With DFT (PBEsol), we obtain for a neutral F interstitial in Rb4MoS4 (P-43m) (36-atom cell) a net μ_spin per cell of 7 Bohr magnetons and a maximum spin magnetic moment on a single atom of 1.129 Bohr magnetons.
With rVV10, we obtain for Sn-site In (site 1 of 3) in trigonal Sn3ZrS8 (P3m1) (1/9 substitution) a net μ_spin per cell of 0.927 Bohr magnetons and a maximum spin magnetic moment on a single atom of 0.103 Bohr magnetons.
With r2SCAN+rVV10, we obtain for W substituting for Bi in Bi2Ge3O9 (P63/m) (1 in 4) a net μ_spin per cell of 3 Bohr magnetons and a maximum spin magnetic moment on a single atom of 1.519 Bohr magnetons.
Calculations on Te substituting for Nb in tetragonal YNbO4 (I41/a) (10% Te) with r2SCAN+rVV10 yield a net μ_spin per cell of 1 Bohr magnetons and a maximum spin magnetic moment on a single atom of 0.167 Bohr magnetons.